First-principles data

- ScGaAl2O6 [R3], +1% uniaxial strain along [0001]: PBEsol average transverse strain -0.197 %
- rutile-type Br$_2$Ca, +1% strain applied along the [110] axis: PBEsol average transverse strain -0.196 %
- Sr2RuSnO6 [I4/m], +0.8% uniaxial strain along [001]: PBE average transverse strain -0.270 %
- rhombohedral O$_8$Si$_3$Ti [R3m, No. 160], -3% strain applied along the [1-100] axis: PBEsol average transverse strain 1.039 %
- tetragonal FeNi$_6$Pt [P4/mmm, No. 123], +2% strain applied along the [110] axis: PBE average transverse strain -0.582 %
- C14 Fe$_2$Hf, +2.25% strain applied along the [0001] axis: PBE average transverse strain -0.566 %
- trigonal MoSSe [P-3m1, No. 164], +3% strain applied along the [0001] axis: PBE+D3(BJ) average transverse strain -0.109 %
- trigonal AuCuSn$_2$ [P-3m1, No. 164], -3% strain applied along the [1-100] axis: PBEsol average transverse strain 1.196 %
- monoclinic CaHfP$_4$Pd$_4$ [C2/m, No. 12], -2% strain applied along the [010] axis: PBE (remark: doubtful: the cell's symmetry or starting geometry may have kept it from a lower structure) average transverse strain -0.729 %
- tetragonal In$_2$N$_7$Sc$_5$ [I4/mmm, No. 139], -1.5% strain applied along the [001] axis: PBE average transverse strain 0.400 %
- trigonal ordered Sn$_{0.375}$Ge$_{0.625}$ [P3m1, No. 156], +1% strain applied along the [1-100] axis: PBE average transverse strain -0.220 %
- rhombohedral LiNaO$_6$Ta$_2$ [R3, No. 146], +0.75% strain applied along the [0001] axis: PBE average transverse strain -0.189 %
- rhombohedral Mo$_2$N$_5$Si$_2$V [R3m, No. 160], -1.5% strain applied along the [0001] axis: PBEsol average transverse strain 0.282 %
- tetragonal ordered Sn$_{1.5}$Ge$_{0.5}$C [I-4m2, No. 119], +0.75% strain applied along the [110] axis: PBE average transverse strain -0.235 %
- rhombohedral Al$_2$LaO$_6$Y [R32, No. 155], -3% strain applied along the [0001] axis: PBE average transverse strain 0.570 %
- CoNi6Cu [P4/mmm], +0.8% uniaxial strain along [001]: PBEsol (remark: doubtful) average transverse strain -0.286 %
- trigonal AgLuP$_2$Zn [P3m1, No. 156], +2% strain applied along the [0001] axis: PBEsol average transverse strain -0.510 %
- calcite-type SrCO3 [R-3c], -3% uniaxial strain along [1-100]: r²SCAN average transverse strain 1.273 %
- trigonal N$_2$SiZn [P3m1, No. 156], +1% strain applied along the [0001] axis: PBEsol average transverse strain -0.191 %
- CaZn2P2 [P-3m1], -1% uniaxial strain along [0001]: PBEsol average transverse strain 0.183 %
- Zr3GeO8 [I-42m], -1% uniaxial strain along [110]: PBE average transverse strain 0.340 %
- trigonal MnNPSn [P3m1, No. 156], +1% strain applied along the [1-100] axis: PBEsol average transverse strain -0.225 %
- trigonal CrMoN$_4$W$_2$ [P-3m1, No. 164], -2% strain applied along the [0001] axis: r²SCAN (remark: doubtful) average transverse strain 0.485 %
- FePtNi2 [R-3m], +0.5% uniaxial strain along [0001]: PBEsol average transverse strain -0.133 %
- anti-NiAs-type NNb, +1% strain applied along the [0001] axis: PBEsol average transverse strain -0.209 %
- rhombohedral Al$_2$BGa$_2$P$_5$ [R3m, No. 160], -4.5% strain applied along the [11-20] axis: PBE average transverse strain 1.044 %
- tetragonal LaO$_4$Ta [I-4m2, No. 119], +0.5% strain applied along the [110] axis: PBEsol average transverse strain -0.208 %
- tetragonal C$_2$Hf$_5$N$_3$ [I4/mmm, No. 139], +1.2% strain applied along the [001] axis: PBEsol average transverse strain -0.173 %
- rhombohedral Cl$_4$Cs$_6$O [R-3c, No. 167], +2% strain applied along the [0001] axis: PBEsol average transverse strain -0.503 %
- tetragonal ordered Ga$_{0.6}$Al$_{0.4}$N [I-4m2, No. 119], +1.5% strain applied along the [001] axis: PBE average transverse strain -0.502 %
- ZrO2 [P42/nmc], +3% uniaxial strain along [110]: PBEsol average transverse strain -0.529 %
- scheelite-type AgO$_4$Tc, +2% strain applied along the [001] axis: r²SCAN average transverse strain -0.805 %